Computed values

compound; space group; case; expt.; method; formation energy [eV atom⁻¹]
triclinic WTi15Cu8O40; P1; -; -; DFT (r2SCAN); -2.58
monoclinic Al2Cu2Se3S; C2; -; -; hybrid DFT (HSE06); -0.85
tetragonal PdTb2BaO5; P4/mbm; -; -; DFT (r2SCAN); -2.98
triclinic WScO4; P-1; -; -; HSE06+D3; -2.73
PdGeTe4; P2/m; -; -; r²SCAN+rVV10; -0.17
tetragonal Ag4Sc; I4/m; -; -; DFT (r2SCAN); -0.19
AlB2-type LuB2; -; -; -; DFT (r2SCAN); -0.77
tetragonal HgLi2GeSe4; I-42m; -; -; r²SCAN+rVV10; -0.74
MgPdAl; Pnma; -; -; DFT (r2SCAN); -0.64
La2Ni2Ir; Immm; -; -; r²SCAN+rVV10; -0.46
monoclinic Ca5Si2N6; C2/c; -; -; r²SCAN+rVV10; -1.41
monoclinic Ag4In4PoO32Se7; Cm; -; -; r²SCANh; -0.84
zinc-blende GaN; -; spin-paired calculation; GaN (P63mc): formation enthalpy = -160 kJ/mol, or -0.85 eV/atom; DFT (r2SCAN); -0.62
SrAu9Zn2; I41/amd; -; -; DFT (r2SCAN); -0.31
trigonal Ga5La3SiO14; P3; -; -; DFT (r2SCAN); -2.81
orthorhombic Zn3Sr2O5; Amm2; -; -; DFT (r2SCAN); -2.08